Computed values

Calculations on hR6-CaSi<sub>2</sub> with RPBE (remark: not checked against measurements) yield an a-axis ρ₀λ figure of merit in the constant-mean-free-path approximation of 37.9 ×10⁻¹⁶ Ω m², a ρ₀λ product along c (constant mean free path approximation) of 75.2 ×10⁻¹⁶ Ω m² and a (ρ₀λ)_avg, average over transport directions, constant mean free path of 45.4 ×10⁻¹⁶ Ω m².

With rev-vdW-DF2, we obtain for the reaction (Cp)* → cyclo[CCHCHCHCH]* + H* on Si-terminated C54-TiSi2(111) (remark: not checked against measurements; the surface itself rearranges) a ΔE<sub>rxn</sub> (species adsorbed separately) of 0.05 eV.

Calculations on tricarbonyl(trimethylenemethane)ruthenium adsorbed on a-SiO<sub>2</sub> (4.1 Si-CH<sub>3</sub>/nm²) (1.45 nm² cell) with transition-state theory on optB88-vdW//r2SCAN+rVV10 (remark: not checked against measurements; one patch of a glass that a learned potential made; the slab may have a lower form) yield an Arrhenius activation energy of molecular desorption at 250 °C of 0.60 eV, a 150 °C rate constant for desorption as the intact molecule, as log10(k/s⁻¹) of 9.6, a 250 °C rate constant for desorption as the intact molecule, as log10(k/s⁻¹) of 11.0, a 350 °C rate constant for desorption as the intact molecule, as log10(k/s⁻¹) of 11.9 and a 450 °C rate constant for desorption as the intact molecule, as log10(k/s⁻¹) of 12.6.

Calculations on S replacing Mo at the (112)[1-10] STGB in C11b MoSi<sub>2</sub> (one solute atom per 0.82 nm²) with RPBE (remark: not checked against measurements) yield a Rice-Wang change in work of separation per solute atom, solute at its most stable site on either fracture surface (negative if embrittling) of -3.01 eV.

With optB88-vdW//rev-vdW-DF2, we obtain for CH<sub>3</sub>CCHC(CH<sub>3</sub>)O* → CH<sub>3</sub>CCHCCH<sub>3</sub>* + O* on the Al-terminated RuAl(100) surface (remark: the same calculation in rev-vdW-DF2 missed its lab check) a forward barrier E<sub>a</sub>,fwd, referenced to the adsorbed reactant of 0.43 eV.

With DFT (PBEsol), we obtain for Cu<sub>4</sub>Sc<sub>3</sub>Si<sub>4</sub> (space group Immm) (r2SCAN structure, axes a < b < c) a G/A (ballistic) across (111) of 0.316 ×10¹⁵ S/m².

With r2SCAN+rVV10, we obtain for the reaction SiH2(NEt2)2 → C8H21N2Si* + H* (by C-H scission; SiH2(NEt2)2 = bis(diethylamino)silane) at a full inhibitor layer of (dimethylamino)trimethylsilane (bound by SiMe3(NMe2) → SiC5H14N* + ½ H2; 1.9 per nm²) on clean (0001) surface of ruthenium (1.57 nm² cell) (remark: not checked against measurements; an unconfirmed saddle; the inhibitors move aside, over an unknown barrier) a saddle-point energy relative to the isolated reactants of 0.23 eV, an activation energy from the adsorbed state of 0.77 eV and a transition-state energy difference between the inhibited and uninhibited surfaces (inhibited − uninhibited, each at its best site) of 3.90 eV.

With LAK on r2SCAN geometries, we obtain for a Ga atom (bonded to 4 O; 3.49 Å from the defect) at an O vacancy holding one H (charge -1; as H on metal; the missing O was bonded to 2 Ga and 1 Zn; nearest metals Ga at 1.3 Å, Ga at 2.0 Å, Zn at 2.1 Å, Ga at 3.1 Å and Ga at 3.3 Å) in amorphous ternary oxide containing gallium and zinc in a mole ratio of 2 to 1 (remark: such values missed their lab check; a learned potential made the glass; metals trap two of the electrons, and in HSE06 such forms are almost never as stable as charge +1) a ⁷¹Ga quadrupolar coupling constant C_Q of -9.9 MHz.

Calculations on the 4-cation-layer rutile (P42/mnm) GeO<sub>2</sub>(100) slab in vacuum (bare) with r2SCAN+rVV10 (remark: not checked against measurements; the k-mesh can miss a band edge) yield an electron affinity from the bulk CBM, averaged over both surfaces of 6.13 eV.

Calculations on an In atom (bonded to 5 O; 2.36 Å from the defect) at an O vacancy (charge +2; the missing O was bonded to 1 In and 2 Zn; nearest metals Zn at 2.2 Å, In at 2.4 Å, Zn at 3.0 Å, Ga at 3.1 Å and Ga at 3.2 Å) in amorphous InGaZnO4 of low density (5.24 g/cm³) with DFT (r2SCAN) (remark: such values missed their lab check, which had only other elements; a learned potential made the glass) yield a ¹¹⁵In quadrupolar coupling constant C_Q of -311 MHz and an electric-field-gradient (EFG) asymmetry η of 0.18.

With hybrid DFT (HSE06), we obtain for Hf<sub>0.5</sub>Zr<sub>0.5</sub>O<sub>2</sub> with the monoclinic P21/c structure, Sc acceptors on 6.25% of the cation sublattice, O-site vacancies (1.56%) providing charge compensation (stress-free, one quasi-random Hf15Zr15Sc2O63 cell) a mean static dielectric constant at fixed strain of 17.9, a lowest principal static κ at fixed strain of 15.3, an ε<sub>2</sub>^S (static, ε<sub>1</sub>^S ≤ ε<sub>2</sub>^S ≤ ε<sub>3</sub>^S, principal values) of 18.5 and a largest principal static dielectric constant at fixed strain of 19.8.

With rev-vdW-DF2//r2SCAN+rVV10, we obtain for the reaction EtOH → OEt* + H* (by O-H scission; EtOH = ethanol) on amorphous WO<sub>3</sub> surface bearing 4.1 OH groups per square nanometer, a model of the native oxide on W metal (1.46 nm² cell) (remark: r2SCAN+rVV10 missed its lab check on barriers; one patch of a glass that a learned potential made) an activation energy from the adsorbed state of 1.11 eV and a saddle-point energy relative to the isolated reactants of 0.22 eV.